Formula; Space group; Functional; Theoretical Eg [eV]
RbNaLi2Te2; P4mm; TASK; 4.27